Simulation summary

rhombohedral ordered InTe0.5S0.5 [R-3m, no. 166] (at 1.5 GPa) was studied in DFT (PBEsol), where its a-axis length equals 4.138 Å, its c-axis lattice parameter equals 19.84 Å, its ρ_calc equals 6.591 g/cm^3, its average distance from each atom to its closest neighbor equals 2.858 Å, its d_min(Te–first shell) equals 3.013 Å and its largest Te–ligand distance in the first coordination shell equals 3.013 Å.